Relaxed structures from a DFT study of SiF adsorbed on Si-terminated tetragonal WSi2(112) precovered with 12.9 O per nm²

They can include metastable forms and reference structures, such as a clean host or a free molecule. Learned potentials proposed many of the starting structures, and made any amorphous part.

A slab (FO16Si61W24), relaxed in rev-vdW-DF2 with the first 48 atoms held:
102
Lattice="12.8777 0 0 -3.2607 9.6582 0 0 0 25" pbc="T T F"
Si 3.079 3.092 6
Si 9.518 3.092 6
Si -0.154 6.311 6
Si 6.285 6.311 6
Si 3.051 9.531 6
Si 9.49 9.531 6
Si 5.51 2.3 6.67
Si 11.949 2.3 6.67
Si 2.276 5.519 6.67
Si 8.715 5.519 6.67
Si -0.957 8.739 6.67
Si 5.482 8.739 6.67
W 1.479 1.485 7.322
W 7.918 1.485 7.322
W 4.685 4.705 7.322
W 11.124 4.705 7.322
W 1.451 7.924 7.322
W 7.89 7.924 7.322
Si 3.887 0.671 7.973
Si 10.326 0.671 7.973
Si 0.654 3.89 7.973
Si 7.093 3.89 7.973
Si 3.86 7.109 7.973
Si 10.299 7.109 7.973
Si 3.085 3.098 8.643
Si 9.524 3.098 8.643
Si -0.148 6.317 8.643
Si 6.29 6.317 8.643
Si 3.057 9.537 8.643
Si 9.496 9.537 8.643
W 5.493 2.283 9.294
W 11.932 2.283 9.294
W 2.26 5.503 9.294
W 8.699 5.503 9.294
W -0.973 8.722 9.294
W 5.465 8.722 9.294
Si 1.462 1.468 9.946
Si 7.901 1.468 9.946
Si 4.668 4.688 9.946
Si 11.107 4.688 9.946
Si 1.435 7.907 9.946
Si 7.874 7.907 9.946
Si 3.893 0.676 10.616
Si 10.332 0.676 10.616
Si 0.66 3.896 10.616
Si 7.099 3.896 10.616
Si 3.866 7.115 10.616
Si 10.304 7.115 10.616
W 9.53 3.083 11.177
W -0.159 6.303 11.206
W 6.275 6.318 11.213
W 3.074 9.512 11.194
W 9.486 9.543 11.219
W 3.083 3.113 11.322
Si 5.57 2.271 11.984
Si 11.854 2.27 12.017
Si 8.666 5.561 11.995
Si -0.976 8.764 12.017
Si 2.176 5.518 12.074
Si 5.422 8.703 12.06
Si 8.057 1.498 12.55
Si 11.166 4.755 12.544
Si 7.995 7.945 12.546
Si 1.566 7.973 12.548
Si 1.556 1.519 12.61
Si 4.791 4.709 12.678
W 3.97 0.669 13.123
W 7.211 3.848 13.081
W 10.338 7.111 13.131
W 10.361 0.625 13.222
W 3.873 7.095 13.245
W 0.563 3.869 13.261
Si 3.56 2.935 14.076
O 9 3.895 14.469
O -0.728 7.083 14.544
Si 11.97 2.272 14.629
O 5.77 0.641 14.651
Si -2.839 8.971 14.685
O 12.229 0.58 14.789
O 5.618 6.84 14.817
O 2.152 3.593 14.878
Si 9.406 5.527 14.93
Si -0.116 8.685 14.909
Si 6.607 2.125 14.952
Si 9.432 2.306 14.953
Si 6.545 5.416 14.978
O 3.027 6.214 15.037
Si 5.171 8.421 15.032
O 6.435 9.396 15.003
Si 1.776 5.222 15.05
Si -0.651 5.475 15.121
Si 2.718 8.65 15.103
O 7.975 5.883 15.738
O -1.535 9.252 15.666
O 8.05 1.862 15.778
O 10.832 2.546 15.842
O 1.245 8.364 15.838
Si 5.136 3.724 15.851
O 10.764 5.319 15.896
O 0.627 5.478 16.214
O 4.009 8.684 16.185
F 4.281 3.673 17.233

A slab (FO16Si61W24), relaxed in rev-vdW-DF2 with the first 48 atoms held:
102
Lattice="12.8777 0 0 -3.2607 9.6582 0 0 0 25" pbc="T T F"
Si 3.079 3.092 6
Si 9.518 3.092 6
Si -0.154 6.311 6
Si 6.285 6.311 6
Si 3.051 9.531 6
Si 9.49 9.531 6
Si 5.51 2.3 6.67
Si 11.949 2.3 6.67
Si 2.276 5.519 6.67
Si 8.715 5.519 6.67
Si -0.957 8.739 6.67
Si 5.482 8.739 6.67
W 1.479 1.485 7.322
W 7.918 1.485 7.322
W 4.685 4.705 7.322
W 11.124 4.705 7.322
W 1.451 7.924 7.322
W 7.89 7.924 7.322
Si 3.887 0.671 7.973
Si 10.326 0.671 7.973
Si 0.654 3.89 7.973
Si 7.093 3.89 7.973
Si 3.86 7.109 7.973
Si 10.299 7.109 7.973
Si 3.085 3.098 8.643
Si 9.524 3.098 8.643
Si -0.148 6.317 8.643
Si 6.29 6.317 8.643
Si 3.057 9.537 8.643
Si 9.496 9.537 8.643
W 5.493 2.283 9.294
W 11.932 2.283 9.294
W 2.26 5.503 9.294
W 8.699 5.503 9.294
W -0.973 8.722 9.294
W 5.465 8.722 9.294
Si 1.462 1.468 9.946
Si 7.901 1.468 9.946
Si 4.668 4.688 9.946
Si 11.107 4.688 9.946
Si 1.435 7.907 9.946
Si 7.874 7.907 9.946
Si 3.893 0.676 10.616
Si 10.332 0.676 10.616
Si 0.66 3.896 10.616
Si 7.099 3.896 10.616
Si 3.866 7.115 10.616
Si 10.304 7.115 10.616
W 3.062 3.101 11.235
W 9.526 3.092 11.214
W -0.165 6.307 11.21
W 3.045 9.527 11.181
W 9.489 9.514 11.233
W 6.307 6.322 11.308
Si 5.482 2.304 12.033
Si 8.754 5.499 11.961
Si -0.991 8.756 12.036
Si 5.375 8.758 11.96
Si 11.869 2.197 12.066
Si 2.192 5.47 12.123
Si 1.566 1.498 12.549
Si 7.961 1.565 12.532
Si 11.261 4.728 12.531
Si 1.545 7.963 12.537
Si 7.992 7.955 12.522
Si 4.712 4.684 12.56
W 3.959 0.641 13.18
W 0.626 3.849 13.243
W 7.142 3.906 13.185
W 3.873 7.109 13.153
W 10.373 7.138 13.249
W 10.2 0.65 13.281
Si 6.212 6.497 13.917
O 5.844 0.592 14.517
O -0.546 6.999 14.546
Si 5.283 8.72 14.547
O 9.024 3.824 14.666
O 6.804 5.215 14.738
Si 9.877 5.249 14.765
Si 7.601 8.364 14.774
Si 3.717 2.404 14.864
O -0.143 2.955 14.859
Si 6.425 2.163 14.956
Si 0.14 8.552 14.99
Si 2.904 8.613 15.016
Si 11.737 1.653 15.08
Si 2.12 5.152 15.073
Si -0.307 5.392 15.1
O 3.254 6.286 15.065
Si -2.47 8.987 15.084
Si 9.253 2.162 15.16
O 2.646 3.589 15.213
O -0.035 0.573 15.719
O 5.06 2.694 15.78
O 11.12 5.031 15.832
O 7.772 1.973 15.911
O 1.522 8.292 15.869
O 4.311 8.855 15.91
O -1.119 8.966 16.012
O 10.555 2.107 16.197
O 0.934 5.44 16.201
F 8.043 8.016 16.297

A slab (FO16Si61W24), relaxed in rev-vdW-DF2 with the first 48 atoms held:
102
Lattice="12.8777 0 0 -3.2607 9.6582 0 0 0 25" pbc="T T F"
Si 3.079 3.092 6
Si 9.518 3.092 6
Si -0.154 6.311 6
Si 6.285 6.311 6
Si 3.051 9.531 6
Si 9.49 9.531 6
Si 5.51 2.3 6.67
Si 11.949 2.3 6.67
Si 2.276 5.519 6.67
Si 8.715 5.519 6.67
Si -0.957 8.739 6.67
Si 5.482 8.739 6.67
W 1.479 1.485 7.322
W 7.918 1.485 7.322
W 4.685 4.705 7.322
W 11.124 4.705 7.322
W 1.451 7.924 7.322
W 7.89 7.924 7.322
Si 3.887 0.671 7.973
Si 10.326 0.671 7.973
Si 0.654 3.89 7.973
Si 7.093 3.89 7.973
Si 3.86 7.109 7.973
Si 10.299 7.109 7.973
Si 3.085 3.098 8.643
Si 9.524 3.098 8.643
Si -0.148 6.317 8.643
Si 6.29 6.317 8.643
Si 3.057 9.537 8.643
Si 9.496 9.537 8.643
W 5.493 2.283 9.294
W 11.932 2.283 9.294
W 2.26 5.503 9.294
W 8.699 5.503 9.294
W -0.973 8.722 9.294
W 5.465 8.722 9.294
Si 1.462 1.468 9.946
Si 7.901 1.468 9.946
Si 4.668 4.688 9.946
Si 11.107 4.688 9.946
Si 1.435 7.907 9.946
Si 7.874 7.907 9.946
Si 3.893 0.676 10.616
Si 10.332 0.676 10.616
Si 0.66 3.896 10.616
Si 7.099 3.896 10.616
Si 3.866 7.115 10.616
Si 10.304 7.115 10.616
W 9.525 3.083 11.19
W -0.166 6.325 11.187
W 6.268 6.353 11.216
W 3.059 9.523 11.172
W 3.102 3.102 11.266
W 9.491 9.501 11.341
Si 8.781 5.448 11.931
Si 5.561 2.288 12.036
Si 11.87 2.304 11.968
Si 2.156 5.487 12.001
Si -0.92 8.738 12.064
Si 5.309 8.697 12.214
Si 4.891 4.633 12.436
Si 8.023 1.569 12.541
Si 1.582 7.945 12.535
Si 11.206 4.776 12.583
Si 7.738 7.994 12.56
Si 1.7 1.571 12.817
W 4.079 0.653 13.196
W 10.305 0.683 13.239
W 0.585 3.875 13.178
W 7.191 3.919 13.188
W 3.781 6.938 13.23
W 10.466 7.11 13.318
Si 12.819 0.113 13.832
O 8.361 7.233 13.982
O 6.103 0.63 14.412
O -0.285 6.973 14.448
Si 12.046 2.35 14.562
O 9.325 3.932 14.639
O 6.73 5.198 14.703
O 3.462 5.762 14.707
Si 3.07 8.694 14.929
Si 6.726 2.162 14.997
Si 2.239 4.618 15.003
Si 0.238 8.585 14.971
Si 3.998 2.253 15.114
Si 9.546 2.297 15.06
Si -0.092 5.385 15.085
Si 5.971 8.94 15.06
Si 10.037 5.395 15.184
Si 7.56 6.442 15.261
Si -2.089 8.603 15.459
O 3.004 3.355 15.764
O 6.653 7.652 15.843
O 1.682 8.382 15.826
O 4.482 8.886 15.793
O 8.121 1.998 15.902
O 11.013 2.434 15.897
O 5.404 2.497 15.951
O -1.451 5.191 16.031
O 1.228 5.379 16.094
O 8.827 5.978 16.172
F -2.916 8.663 16.843

A slab (FO16Si61W24), relaxed in rev-vdW-DF2 with the first 48 atoms held:
102
Lattice="12.8777 0 0 -3.2607 9.6582 0 0 0 25" pbc="T T F"
Si 3.079 3.092 6
Si 9.518 3.092 6
Si -0.154 6.311 6
Si 6.285 6.311 6
Si 3.051 9.531 6
Si 9.49 9.531 6
Si 5.51 2.3 6.67
Si 11.949 2.3 6.67
Si 2.276 5.519 6.67
Si 8.715 5.519 6.67
Si -0.957 8.739 6.67
Si 5.482 8.739 6.67
W 1.479 1.485 7.322
W 7.918 1.485 7.322
W 4.685 4.705 7.322
W 11.124 4.705 7.322
W 1.451 7.924 7.322
W 7.89 7.924 7.322
Si 3.887 0.671 7.973
Si 10.326 0.671 7.973
Si 0.654 3.89 7.973
Si 7.093 3.89 7.973
Si 3.86 7.109 7.973
Si 10.299 7.109 7.973
Si 3.085 3.098 8.643
Si 9.524 3.098 8.643
Si -0.148 6.317 8.643
Si 6.29 6.317 8.643
Si 3.057 9.537 8.643
Si 9.496 9.537 8.643
W 5.493 2.283 9.294
W 11.932 2.283 9.294
W 2.26 5.503 9.294
W 8.699 5.503 9.294
W -0.973 8.722 9.294
W 5.465 8.722 9.294
Si 1.462 1.468 9.946
Si 7.901 1.468 9.946
Si 4.668 4.688 9.946
Si 11.107 4.688 9.946
Si 1.435 7.907 9.946
Si 7.874 7.907 9.946
Si 3.893 0.676 10.616
Si 10.332 0.676 10.616
Si 0.66 3.896 10.616
Si 7.099 3.896 10.616
Si 3.866 7.115 10.616
Si 10.304 7.115 10.616
W 9.526 3.097 11.198
W -0.152 6.328 11.187
W 6.279 6.328 11.236
W 3.06 9.526 11.19
W 9.487 9.519 11.209
W 3.067 3.075 11.323
Si 5.554 2.285 11.973
Si 2.217 5.562 12.003
Si 8.704 5.594 12.013
Si -0.91 8.748 11.95
Si 11.886 2.268 12.106
Si 5.4 8.717 12.056
Si 11.235 4.817 12.53
Si 1.571 7.973 12.542
Si 7.988 1.52 12.556
Si 7.93 8.051 12.574
Si 4.802 4.695 12.688
Si 1.42 1.394 12.847
W 3.977 0.672 13.142
W 7.194 3.882 13.055
W 0.716 3.937 13.167
W 3.864 7.085 13.206
W 10.347 7.173 13.17
W 10.223 0.712 13.265
Si 3.185 3.063 13.895
O 8.96 3.85 14.484
O 5.678 0.725 14.631
O 9.962 8.505 14.56
O -0.639 6.991 14.668
O 5.71 7.048 14.68
Si 5.682 8.747 14.732
Si 6.367 2.281 14.926
Si 1.843 5.237 14.943
Si 6.508 5.547 14.879
Si 9.385 5.459 14.912
Si 1.047 0.227 15.04
O -0.477 3.466 14.973
O 3.147 6.172 14.997
Si 0.166 8.456 14.977
Si 2.969 8.751 14.966
Si 9.173 2.245 15.105
Si 11.659 1.944 15.188
Si -0.62 5.251 15.187
Si 4.852 3.956 15.623
O 7.955 5.928 15.668
O 1.593 8.273 15.801
O 4.395 8.987 15.801
O 0.024 1.123 15.941
O 7.715 2.048 15.876
O 10.737 5.279 15.874
O -0.856 9.434 15.87
O 10.399 2.299 16.227
O 0.752 5.399 16.176
F 3.877 3.965 16.93

A slab (FO16Si61W24), relaxed in rev-vdW-DF2 with the first 48 atoms held:
102
Lattice="12.8777 0 0 -3.2607 9.6582 0 0 0 25" pbc="T T F"
Si 3.079 3.092 6
Si 9.518 3.092 6
Si -0.154 6.311 6
Si 6.285 6.311 6
Si 3.051 9.531 6
Si 9.49 9.531 6
Si 5.51 2.3 6.67
Si 11.949 2.3 6.67
Si 2.276 5.519 6.67
Si 8.715 5.519 6.67
Si -0.957 8.739 6.67
Si 5.482 8.739 6.67
W 1.479 1.485 7.322
W 7.918 1.485 7.322
W 4.685 4.705 7.322
W 11.124 4.705 7.322
W 1.451 7.924 7.322
W 7.89 7.924 7.322
Si 3.887 0.671 7.973
Si 10.326 0.671 7.973
Si 0.654 3.89 7.973
Si 7.093 3.89 7.973
Si 3.86 7.109 7.973
Si 10.299 7.109 7.973
Si 3.085 3.098 8.643
Si 9.524 3.098 8.643
Si -0.148 6.317 8.643
Si 6.29 6.317 8.643
Si 3.057 9.537 8.643
Si 9.496 9.537 8.643
W 5.493 2.283 9.294
W 11.932 2.283 9.294
W 2.26 5.503 9.294
W 8.699 5.503 9.294
W -0.973 8.722 9.294
W 5.465 8.722 9.294
Si 1.462 1.468 9.946
Si 7.901 1.468 9.946
Si 4.668 4.688 9.946
Si 11.107 4.688 9.946
Si 1.435 7.907 9.946
Si 7.874 7.907 9.946
Si 3.893 0.676 10.616
Si 10.332 0.676 10.616
Si 0.66 3.896 10.616
Si 7.099 3.896 10.616
Si 3.866 7.115 10.616
Si 10.304 7.115 10.616
W 3.072 3.115 11.243
W 9.537 3.093 11.216
W -0.16 6.332 11.208
W 3.052 9.527 11.185
W 9.525 9.537 11.216
W 6.268 6.289 11.355
Si 11.904 2.21 12.013
Si 5.518 2.276 12.024
Si 8.758 5.43 11.984
Si 2.175 5.543 12.007
Si 5.363 8.796 11.978
Si -1.02 8.674 12.233
Si 7.951 7.956 12.368
Si 1.7 1.433 12.509
Si 11.232 4.851 12.543
Si 8.047 1.569 12.57
Si 4.626 4.591 12.688
Si 1.578 7.917 12.654
W 3.939 7.1 13.117
W 4.081 0.592 13.229
W 0.623 3.841 13.199
W 7.144 3.875 13.18
W 10.316 0.603 13.251
W 10.113 7.175 13.31
Si 6.413 6.514 13.902
O 3.952 5.093 14.291
O 6.215 0.567 14.426
Si 5.602 8.681 14.533
O 0.331 7.083 14.554
O 0.013 2.781 14.695
O 6.805 5.135 14.704
Si 8.089 8.247 14.684
Si 2.478 4.441 14.874
Si 10.39 5.328 14.941
Si 6.721 2.113 15.008
O 9.566 3.899 14.965
Si 11.979 1.429 15.052
Si 0.303 5.527 15.076
Si 3.212 8.641 15.066
Si -2.135 8.8 15.084
Si 4.008 2.049 15.186
Si 9.594 2.203 15.212
Si 0.534 8.618 15.177
O 0.307 0.444 15.65
O 2.91 3.096 15.732
O 8.094 2.003 15.915
O -1.129 5.266 15.89
O 4.659 8.843 15.902
O 5.398 2.412 15.983
O 1.7 5.388 15.992
O 1.917 8.518 16.09
O -0.837 8.777 16.102
O 10.889 1.908 16.23
F 8.027 8.087 16.307

A slab (O16Si60W24), relaxed in rev-vdW-DF2 with the first 48 atoms held:
100
Lattice="12.8777 0 0 -3.2607 9.6582 0 0 0 25" pbc="T T F"
Si 3.079 3.092 6
Si 9.518 3.092 6
Si -0.154 6.311 6
Si 6.285 6.311 6
Si 3.051 9.531 6
Si 9.49 9.531 6
Si 5.51 2.3 6.67
Si 11.949 2.3 6.67
Si 2.276 5.519 6.67
Si 8.715 5.519 6.67
Si -0.957 8.739 6.67
Si 5.482 8.739 6.67
W 1.479 1.485 7.322
W 7.918 1.485 7.322
W 4.685 4.705 7.322
W 11.124 4.705 7.322
W 1.451 7.924 7.322
W 7.89 7.924 7.322
Si 3.887 0.671 7.973
Si 10.326 0.671 7.973
Si 0.654 3.89 7.973
Si 7.093 3.89 7.973
Si 3.86 7.109 7.973
Si 10.299 7.109 7.973
Si 3.085 3.098 8.643
Si 9.524 3.098 8.643
Si -0.148 6.317 8.643
Si 6.29 6.317 8.643
Si 3.057 9.537 8.643
Si 9.496 9.537 8.643
W 5.493 2.283 9.294
W 11.932 2.283 9.294
W 2.26 5.503 9.294
W 8.699 5.503 9.294
W -0.973 8.722 9.294
W 5.465 8.722 9.294
Si 1.462 1.468 9.946
Si 7.901 1.468 9.946
Si 4.668 4.688 9.946
Si 11.107 4.688 9.946
Si 1.435 7.907 9.946
Si 7.874 7.907 9.946
Si 3.893 0.676 10.616
Si 10.332 0.676 10.616
Si 0.66 3.896 10.616
Si 7.099 3.896 10.616
Si 3.866 7.115 10.616
Si 10.304 7.115 10.616
W 9.512 3.079 11.211
W -0.152 6.295 11.21
W 6.267 6.295 11.249
W 3.074 9.516 11.201
W 9.486 9.538 11.231
W 3.062 3.103 11.278
Si 5.526 2.273 11.948
Si 11.858 2.273 12.014
Si 8.67 5.521 12.013
Si -0.962 8.744 12.008
Si 2.186 5.519 12.06
Si 5.447 8.681 12.051
Si 8.074 1.454 12.522
Si 11.192 4.739 12.544
Si 7.988 7.934 12.546
Si 1.563 7.972 12.542
Si 1.553 1.504 12.601
Si 4.704 4.72 12.639
W 3.978 0.65 13.137
W 10.353 7.091 13.127
W 10.374 0.631 13.228
W 7.134 3.84 13.176
W 3.878 7.12 13.228
W 0.6 3.876 13.285
Si 3.442 2.921 13.868
Si 12.003 2.268 14.638
O 8.976 3.893 14.558
O -0.726 7.082 14.551
O 5.761 0.59 14.714
Si 6.749 1.941 14.729
Si 6.765 5.696 14.689
Si -2.859 8.958 14.653
O 12.203 0.564 14.777
O 2.373 3.74 14.942
Si 9.49 5.519 14.914
Si -0.142 8.696 14.921
Si 9.472 2.298 14.971
Si 1.78 5.309 15.024
O 5.544 6.779 14.957
Si 5.132 8.428 15.036
O 6.43 9.35 15.007
Si -0.632 5.475 15.13
O 2.873 6.509 15.1
Si 2.677 8.491 15.183
O 8.053 6.05 15.655
O -1.572 9.257 15.653
O 8.056 1.795 15.752
O 10.865 2.547 15.862
O 10.797 5.308 15.93
O 1.177 8.395 15.904
O 0.646 5.49 16.218
O 3.994 8.648 16.223
